First-principles data

Task: estimate the DFT (r2SCAN) result for the Al2In3Ti3 (10-10) surface (P-62m) (12.8 Å thin film).
Answer: density of states N(E) averaged over approximately EF ± 0.2 eV 0.651 states/eV per atom

Task: estimate the rVV10 result for a freestanding sheet of CoSeBr (Pmmn) (number of layers: 1).
Answer: density of states N(E) averaged over approximately EF ± 0.2 eV 0.349 states/eV per atom and largest on-site spin moment 0.127 Bohr magnetons